Simulation summary

We ran AM05 on Y2H2SOSe2 (Pm) (remark: doubtful: it includes the strain energy of another functional's geometry) and found that its mixing enthalpy with respect to P21/m YHOSe and P21/m YHSSe is 87.13 meV per atom.